{"compound": "Co6Cu2AgAl6", "space_group": "Fmmm", "method": "DFT-PBEsol", "electronic density of states near the Fermi level (within about 0.4 eV) [states/eV per atom]": 0.733, "spin polarisation in the vicinity of the Fermi level [%]": -49.38, "maximum site-projected spin moment [μ_B]": 1.197}
{"compound": "Sr4In2P", "space_group": "#141", "method": "SOGGA", "electronic density of states near the Fermi level (within about 0.4 eV) [states/eV per atom]": 0.603}